formula, case, functional, remark, contact hyperfine coupling to the Zn-67 nucleus [MHz], ⁶⁷Zn hyperfine tensor eigenvalue closest to zero [MHz], ⁶⁷Zn hyperfine principal value (intermediate in magnitude) [MHz], ⁶⁷Zn hyperfine tensor eigenvalue of greatest magnitude [MHz]
"gallium zinc oxide (amorphous, 1 Ga per 1 Zn)", "Zn atom (neighbours O at 1.88, 1.99, 2.04 and 2.13 Å; nearest metal Zn at 2.75 Å; 5.11 Å from the defect) at an O vacancy (charge +1; the missing O was bonded to 2 Ga and 1 Zn; nearest metals Zn at 1.9 Å, Ga at 2.1 Å, Ga at 2.3 Å, Ga at 3.2 Å and Zn at 3.2 Å)", r²SCAN, not checked against measurements; a learned potential made the glass; it may ionize in a larger cell; the isotropic part lacks core polarization; this form is never the stable one in HSE06, 25.3, 24.4, 25.2, 26.4
amorphous InGaZnO4 generated with a cooling rate of 3 K/ps, "Zn atom (neighbours O at 1.87, 1.98, 2.02 and 2.43 Å; H at 1.70 Å; nearest metal Zn at 2.80 Å; 1.7 Å from the defect) at an O vacancy holding one H (charge 0; as H on metal; the missing O was bonded to 2 In, 1 Ga and 1 Zn; nearest metals In at 1.6 Å, Ga at 2.3 Å, Zn at 2.3 Å, In at 2.4 Å and Ga at 3.4 Å)", r²SCAN, not checked against measurements; a learned potential made the glass; it may ionize in a larger cell; the isotropic part lacks core polarization; this form is never the stable one in HSE06, 23.1, 20.7, 21.4, 27.2
"gallium zinc oxide (amorphous, 1 Ga per 5 Zn)", "Zn atom (neighbours O at 1.91, 1.98 and 2.00 Å; nearest metal Zn at 2.84 Å; 2.47 Å from the defect) at an O vacancy (charge +1; the missing O was bonded to 4 Zn; nearest metals Zn at 1.8 Å, Zn at 2.1 Å, Zn at 2.3 Å, Zn at 2.5 Å and Zn at 3.4 Å)", r²SCAN, not checked against measurements; a learned potential made the glass; the isotropic part lacks core polarization; this form is never the stable one in HSE06, 72.1, 65.1, 68.1, 83.2
amorphous 1:3:6 indium-gallium-zinc oxide, "Zn atom (neighbours O at 1.88, 1.90 and 2.08 Å; H at 1.76 Å; nearest metal Zn at 2.69 Å; 1.76 Å from the defect) at an O vacancy holding two H (charge +1; as two H on metals; the missing O was bonded to 4 Zn; nearest metals Zn at 1.8 Å, Zn at 2.1 Å, Zn at 2.5 Å, Zn at 2.8 Å and Ga at 3.4 Å)", r²SCAN, a learned potential made the glass; the structure isn't a minimum in HSE06; the isotropic part lacks core polarization; this form is never the stable one in HSE06, -22.2, -13.8, -22.3, -30.4
amorphous 1:1:2 indium-gallium-zinc oxide, "Zn atom (neighbours O at 1.89, 1.94 and 2.02 Å; nearest metal In at 3.04 Å; 1.84 Å from the defect) at an O vacancy (charge +1; the missing O was bonded to 2 In and 2 Zn; nearest metals Zn at 1.8 Å, In at 2.2 Å, In at 2.5 Å, Zn at 2.6 Å and Ga at 3.3 Å)", r²SCAN, not checked against measurements; a learned potential made the glass; the isotropic part lacks core polarization; this form is never the stable one in HSE06, 132, 122, 127, 146
amorphous In-Ga-Zn oxide (In:Ga:Zn = 5:1:6), "Zn atom (neighbours O at 1.96, 1.97, 1.97 and 2.14 Å; H at 1.73 Å; nearest metal Zn at 2.65 Å; 1.73 Å from the defect) at interstitial H (charge 0; as H on metal; nearest metals Zn at 1.7 Å, Zn at 1.7 Å, In at 3.0 Å, Ga at 3.3 Å and Zn at 3.7 Å)", r²SCAN, a learned potential made the glass; the structure isn't a minimum in HSE06; the isotropic part lacks core polarization; this form is never the stable one in HSE06, -44.4, -26.5, -44.8, -61.8
amorphous 1:3:2 indium-gallium-zinc oxide, "Zn atom (neighbours O at 1.97, 1.98, 2.07 and 2.07 Å; nearest metal Zn at 3.04 Å; 2.32 Å from the defect) at an O vacancy (charge +1; the missing O was bonded to 1 In, 1 Ga and 2 Zn; nearest metals Ga at 1.6 Å, Zn at 1.9 Å, Zn at 2.3 Å, In at 2.7 Å and Ga at 3.5 Å)", r²SCAN, not checked against measurements; a learned potential made the glass; the isotropic part lacks core polarization; this form is never the stable one in HSE06, -5.9, -5.1, -6.0, -6.5
"indium zinc oxide (amorphous, 1 In per 1 Zn)", "Zn atom (neighbours O at 1.94, 1.95, 1.97 and 2.03 Å; nearest metal Zn at 2.82 Å; 4.09 Å from the defect) at interstitial H (charge 0; as H on metal; nearest metals Zn at 1.7 Å, In at 2.1 Å, Zn at 2.4 Å, Zn at 2.9 Å and In at 3.0 Å)", HSE06 on r²SCAN geometries, a learned potential made the glass; the structure isn't a minimum in HSE06; the isotropic part lacks core polarization; this form is never the stable one in HSE06, 2.7, 0.9, 1.8, 5.4